When Li3Hg in Fm-3m is calculated with DFT-r2SCAN, the phonon energy below which half of the resistivity at 77 K lies is 4.6 meV. When LiBeN in P21/c (at 600 K) is calculated with DFT-r2SCAN, the frequency below which heat is carried in 100 nm grains (50%) is 184 cm-1 and the frequency below which heat is carried in 100 nm grains (90%) is 608 cm-1. When Cr3MoSe8 in Pm, No. 6 (at 300 K) is calculated with r2SCAN+rVV10 (remark: metallic, and in good metals electrons carry most of the heat; the lattice part leaves out scattering by electrons, so may be too high), the lattice thermal conductivity (a) is 29 W/(m K), the lattice thermal conductivity (b) is 35 W/(m K) and the lattice thermal conductivity (c) is 2.0 W/(m K). We ran DFT-r2SCAN on Y2PdO4 in Pbca, No. 61 (at 300 K) and found that its median speed (heat carriers along the worst direction) is 2.7 km/s and its median lifetime (heat carriers along the worst direction) is 8.9 ps. We ran DFT-r2SCAN on SrMn2As2 in I4/mmm, No. 139 (at 300 K) and found that its lattice thermal conductivity within one 100 nm grain (a) is 3.2 W/(m K), its lattice thermal conductivity within one 100 nm grain (b) is 3.2 W/(m K) and its lattice thermal conductivity within one 100 nm grain (c) is 1.3 W/(m K). We ran DFT-r2SCAN on orthorhombic chrome carbide (at 300 K) and found that its cubic forces at classical thermal displacements percent of harmonic is 14, its four phonon percent of heat carrying phonons scattering is 2 and its tunnelling percent of conductivity is 3. When CaCu2Ge2 in I4/mmm is calculated with DFT-r2SCAN, the highest phonon frequency is 248 cm-1, the mean phonon frequency is 156 cm-1, the Debye temperature of the mean phonon frequency is 300 K, the widest phonon gap is 0 cm-1, the zero point energy is 29.0 meV/atom and the isochoric specific heat at 298 K is 0.379 J/(g K). When electrons in ZnIn2SnAs4 in I-42m is calculated with HSE06 with spin–orbit coupling, the Seebeck coefficient at 900 K (doping 1e+18 per cm³) is -229 μV/K and the Seebeck coefficient at 900 K (doping 1e+19 per cm³) is -110 μV/K. We ran DFT-r2SCAN on FeB-type TiSi in Pnma (at 300 K) and found that its median free path (heat carriers) is 55 nm, its median speed (heat carriers) is 4.3 km/s and its median lifetime (heat carriers) is 12 ps. We ran DFT-r2SCAN on La2ScRhO6 in P2_1/c, No. 14 (at 600 K) and found that its lattice thermal conductivity is 2.6 W/(m K), its isotopically pure lattice thermal conductivity is 2.6 W/(m K), its lattice thermal conductivity in 100 nm grains is 2.0 W/(m K), its lattice thermal diffusivity is 0.85 mm²/s, its isochoric heat capacity is 3.04 MJ/(m³ K) and its heat capacity weighted anharmonic linewidth percent of frequency is 4.9. When Ba2BiInS5 in Cmc2_1, No. 36 is calculated with DFT-r2SCAN (remark: signs depend on the cell's orientation), the second-harmonic coefficient (d31) is -5.63 pm/V, the second-harmonic coefficient (d32) is 4.46 pm/V and the second-harmonic coefficient (d33) is 2.75 pm/V. We ran DFT-r2SCAN on D019 Fe3Ge in P63/mmc and found that its rms displacement along one axis at 0 K (Fe) is 0.043 Å and its rms displacement along one axis at 0 K (Ge) is 0.039 Å. We ran r2SCAN+U on FeAlO(PO4) in P2_1/c, No. 14 and found that its rms displacement at 298 K (Fe, a) is 0.092 Å, its rms displacement at 298 K (Fe, b) is 0.079 Å, its rms displacement at 298 K (Fe, c) is 0.083 Å, its rms displacement at 298 K (Al, a) is 0.075 Å, its rms displacement at 298 K (Al, b) is 0.072 Å and its rms displacement at 298 K (Al, c) is 0.073 Å. When Ca3Pd4Ge4 in Immm, No. 71 (at 300 K) is calculated with DFT-r2SCAN, the frequency below which heat is carried (50%) is 40 cm-1 and the frequency below which heat is carried (90%) is 98 cm-1. When palladium dioxide in P6_3mc, No. 186 is calculated with r2SCAN+rVV10, the rms displacement along one axis at 0 K (Pd) is 0.030 Å and the rms displacement along one axis at 0 K (O) is 0.050 Å. When CdZnSe2 in I-42d, No. 122 is calculated with r2SCAN+rVV10, the highest phonon frequency is 240 cm-1, the highest longitudinal phonon frequency at gamma is 240 cm-1, the mean phonon frequency is 140 cm-1, the Debye temperature of the mean phonon frequency is 268 K, the widest phonon gap is 0 cm-1 and the zero point energy is 26.0 meV/atom.